* reaction AlH2(CH3CH(CH3)O)* → AlH(CH3CH(CH3)O)* + H* on Al-terminated γ-TiAl(110): optB88-vdW//rev-vdW-DF2 (remark: this method puts whole depositions too far uphill) energy of reaction with all species adsorbed separately -0.41 eV
* amorphous Si3N4 with 4.3 NH2 and 4.3 NH per nm², reaction N-H* + Mo(NtBu)2(NMe2)2 → N-Mo(NtBu)2(NMe2)* + HNMe2 (Mo(NtBu)2(NMe2)2 = bis(tert-butylimido)bis(dimethylamido)molybdenum) at a full inhibitor layer of acetic acid (bound by AcOH + NH2* → C2H3O2* + NH3; 4.3 per nm²), less one molecule per cell,, 1.16 nm² cell: rev-vdW-DF2//r2SCAN+rVV10 (remark: not checked against measurements; its edge-sharing tetrahedra may be unusually reactive; one patch of a glass that a learned potential made; the slab has a lower form) reaction energy to the adsorbed products, relative to the separated reactants 0.64 eV
* clean molybdenum (110) surface, reaction InMe3 → InCH3* + CH3* + CH3* (in which further bonds part too; InMe3 = trimethylindium), supercell area of 1.12 nm²: rev-vdW-DF2//r2SCAN+rVV10 (remark: not checked against measurements; other bonds change too) reaction energy to the adsorbed products, relative to the separated reactants -4.00 eV
* clean TiN(100), reaction Ru(dmbd)(CO)3 → Ru(dmbd)(CO)2* + CO* (Ru(dmbd)(CO)3 = tricarbonyl(2,3-dimethylbutadiene)ruthenium) at a full inhibitor layer of butanal (bound by butanal → C4H7O* + ½ H2; 5.6 per nm²), less one molecule per cell,, supercell area of 1.78 nm²: rev-vdW-DF2//r2SCAN+rVV10 (remark: not checked against measurements; a spectator ligand has slipped on or left its metal; a structure isn't fully relaxed) reaction energy to the adsorbed products, relative to the separated reactants 1.50 eV
* a-SiCN:H with 39 at.% H (modeled as Si$_{36}$N$_{22}$C$_{28}$H$_{54}$), reaction Si-C + HCl → Si-Cl + H-C of one molecule with one Si-C bond, lowest among the bonds of this kind examined: rev-vdW-DF2 on r2SCAN+rVV10 geometries (remark: the same calculation in r2SCAN+rVV10 missed its lab check on reaction energies; the glass is a bond-switching model) ΔE$_{rxn}$ (vs. free molecule + empty glass, negative = favourable) -1.99 eV
* the reaction SiFN(CH3)2* → SiN(CH3)2* + F* on Si-terminated IrSi(011) (axes b < a < c): RPBE//rev-vdW-DF2 (remark: not checked against measurements) energy of reaction with all species adsorbed separately 0.45 eV
* elementary step SiH$_2$F$_2$* + * → SiH$_2$F* + F* on tetragonal MoSi$_2$(112) with Si termination: r2SCAN+rVV10//rev-vdW-DF2 (remark: not checked against measurements) energy of reaction with all species adsorbed separately -1.01 eV
* a-Al$_2$O$_3$ with a surface OH coverage of 7.2 per nm², reaction O-H* + SiMe3(NEt2) → O-SiMe3* + HNEt2 (SiMe3(NEt2) = (diethylamino)trimethylsilane), supercell area of 1.11 nm²: HSE06-D3(BJ)//r2SCAN+rVV10 (remark: not checked against measurements; one patch of a glass that a learned potential made; the slab has a lower form) reaction energy to the adsorbed products, relative to the separated reactants -1.57 eV, reaction energy from the separated reactants to the separated products -1.16 eV, E$_{des}$ of the gaseous product 0.41 eV
* amorphous Ta2O5, reaction Ta-O + H2 → Ta-H + H-O of one molecule with one Ta-O bond, at one 2.02 Å bond picked as typical, with the attacked Ta bonded to 6 O, and the leaving O to 2 Ta at an angle of 167° to the bond: r2SCAN+rVV10 (remark: this method missed its lab check on reaction energies; a learned potential made the glass; other bonds change too; the search is unsure in glasses with a metal; reducing the cations instead may be far more favourable; the attacked bond doesn't fully break) ΔE$_{rxn}$ (vs. free molecule + empty glass, negative = favourable) 1.21 eV
* a-SiO$_2$ with a surface OH coverage of 4.1 per nm², reaction O-H* + HfCp(NMe2)3 → O-Hf(C5H5)(NMe2)2* + HNMe2 (HfCp(NMe2)3 = (cyclopentadienyl)tris(dimethylamido)hafnium) at a full inhibitor layer of acetic acid (bound by AcOH + OH* → C2H3O2* + H2O; 3.4 per nm²), less one molecule per cell,, supercell area of 1.45 nm²: HSE06-D3(BJ)//r2SCAN+rVV10 (remark: not checked against measurements; one patch of a glass that a learned potential made; the slab has a lower form) reaction energy to the adsorbed products, relative to the separated reactants -1.51 eV, reaction energy from the separated reactants to the separated products -1.24 eV
* Mo(NH)Br$_4$* dissociation to Mo(NH)Br$_3$* and Br* on the Mo/N termination of β-Mo$_2$N(001): RPBE//rev-vdW-DF2 (remark: this method puts whole depositions too far uphill; the program warned about an electronic state) energy of reaction with all species adsorbed separately -0.65 eV
* amorphous SiN:H network in which H makes up 20% of the atoms (Si$_{44}$N$_{62}$H$_{26}$ cell), reaction Si-H + H2O → Si-OH + H2 of one molecule with one Si-H bond, one typical site, r(Si–H) = 1.47 Å, CN of attacked Si = 1 H + 3 N, CN of leaving H = 1 Si: r2SCAN+rVV10 (remark: this method missed its lab check on reaction energies; the glass is a bond-switching model) energy change on reaction (starting from the free gas and the empty glass, by-product lost to the gas phase, negative if energetically favoured) -1.14 eV
* reaction NH* → H* + N* on Sc/Si-terminated ScSi(010) (axes c < a < b): r2SCAN+rVV10//rev-vdW-DF2 (remark: not checked against measurements; the program warned about an electronic state) energy of reaction with all species adsorbed separately 0.09 eV
* bare C54-TiSi2(001), etch step SF6(g) → 3 F (each on 1 Ti) + SF3 (on 1 Si) (SF6 breaking its S-F bond), cell area 1.57 nm²: rev-vdW-DF2//r2SCAN+rVV10 (remark: not checked against measurements; the surface is metastable, as it has a lower form) ΔE from the separated reactants to the product -6.92 eV
* SiH(CH$_3$)$_3$* → SiH(CH$_3$)$_2$* + CH$_3$* on Ni(111): rev-vdW-DF2 (remark: not checked against measurements) energy of reaction with all species adsorbed separately -1.08 eV
* the reaction Co(acac)3* + H* → Co(acac)2* + Hacac* on Si-terminated CoSi2(111), Hacac: acetylacetone (enol), acac: acetylacetonate: rev-vdW-DF2 (remark: this method puts whole depositions too far uphill) energy of reaction with all species adsorbed separately -0.86 eV